rev-vdW-DF2 gives Mo(C6H6)2/RuO2(110), clean surface (coverage 0.85 per nm², intact) (remark: partly dissociated, with a bond stretched by over 18%; at best metastable, as a reacted form is lower in r2SCAN+rVV10) a shortest bond from adsorbate Mo to surface Ru of 2.46 Å.